DFT results

Calculations on the conversion of adsorbed Mo(NH₂)F₂ to adsorbed Mo(HF)(NH)F on Mo/N-terminated β-Mo₂N(001) with RPBE//rev-vdW-DF2 yield an activation barrier from the adsorbed reactant of 1.42 eV.